{"formula": "LaMn4Zn8", "sg": "I4/mmm, #139", "xc": "PET-OMat-S (machine-learned potential)", "volume [Å³/atom]": 15.0}
{"formula": "In3GaSe3S", "sg": "P3m1, #156", "xc": "r2SCAN+D3(BJ)", "volume [Å³/atom]": 27.4}